Si, B–Al complex (B_{Si}–Al_{Si}), net spin 1 μB at charge -1 and 0 μB at charge -2 | DD-r2SCAN (remark: the pair isn't bound at some charges) | mass-weighted displacement ΔQ between the charge states (-1/-2): 0.92 amu^½ Å | largest displacement of an atom between the charge states (-1/-2): 0.10 Å
amorphous NbN with one added Ga atom, relaxed from the largest voids, mean over sites | RPBE on r2SCAN geometries (remark: not checked against measurements; a learned potential made the glass; an estimate, as the glass settled further at some sites) | solution energy (against bulk Ga): 1.23 eV
aqueous-phase hydrolysis of the Ge-O linkage by water in the Ge(OH)₃-OGe(OH)₃ cluster representing GeO₂, 6 further explicit waters, in pure water, an alternative to the lowest path found, associative path | LC-ωPBE-D3(BJ)/SMD//B3LYP-D4 (remark: this method missed its lab check) | Gibbs energy barrier at 25 °C (largest rise from the reactants or any minimum reached first): 40.9 kJ/mol
aqueous cleavage of the Si-Si bond of SiH-Si at a corner of a ten-atom cage cut from silicon and capped with H, as on a (111) face (a cluster model of silicon) by water (helped by H3PO4), 3 further explicit waters, etchant at 1 mol/L, an alternative to the lowest path found, associative path | PBE0-D3(BJ)/SMD//B3LYP-D4 (remark: this method missed its lab check) | Gibbs energy barrier at 25 °C (largest rise from the reactants or any minimum reached first): 160.7 kJ/mol
amorphous HfO₂ surface carrying 6.7 × 10¹⁴ OH/cm², band of the bend of OH bonded to Hf (one mode per cell) at the reacting site before the step O-H* + HfCl4 → O-HfCl3* + HCl, 1.2 nm² cell | rev-vdW-DF2 (remark: such values missed their lab check in r2SCAN+rVV10; one small patch, and a learned potential made the glass) | harmonic wavenumber: 818 cm-1
pristine Rh(111) slab, band of the up-and-down vibration of H bonded to three Rh (one mode per cell) at the reacting site before the step NMe2* + H* → HNMe2 (earlier: HNMe2 dissociates at a bond to H), 1.0 nm² cell | r2SCAN+rVV10 (remark: such values missed their lab check in r2SCAN+rVV10) | harmonic wavenumber: 1129 cm-1 | harmonic wavenumber with D in place of H: 799 cm-1
amorphous SiO₂ with 4.1 F/nm², etch step (*O)SiF3 + F(g) → *O• + SiF4(g) (F• breaking the last Si-O back bond, from the Si side; once the site has reacted with 1 HF), at a site where one Si atom starts bonded to F at 1.56, F at 1.56, F at 1.57, O at 1.60 Å, 1.45 nm² cell | RPBE//r2SCAN+rVV10 (remark: r2SCAN+rVV10 missed its lab check on barriers; one patch of a glass that a learned potential made; one site of one small amorphous model; semilocal DFT tends to lower or remove radicals' barriers; the surface is metastable, as it has a lower form) | activation barrier (from the adsorbed state): 0.00 eV | transition-state energy (relative to the separated reactants): -0.16 eV | reverse barrier (from the adsorbed products): 0.78 eV | overall barrier (largest rise from any state to a later one, desorption included): 0.00 eV
GaN, In–Fe complex (In_{Ga}–Fe_{Ga}), charge +1, spin 2, about Cs symmetry, nucleus: Ga with 4 N at 1.94 to 1.98 Å, 3.17 Å from the atom with the most spin, mean of 2 alike | DD-PBE0 on HSE06 geometries (remark: the isotropic part lacks core polarization) | isotropic ⁶⁹Ga hyperfine coupling a: 14.0 MHz | axial ⁶⁹Ga hyperfine coupling b (A∥ = a + 2b): 1.07 MHz